Calculated properties

When zinc beryllium oxide (ZnBeO$_2$) [P4$_2$/mmc, #131] is calculated with r2SCAN+rVV10, the cell volume per atom is 11 Å³ per atom.

We ran DFT-r2SCAN on intermetallic SrTiCu [P4/nmm, #129] and found that its magnetic moment is 0.0 Bohr magnetons per atom.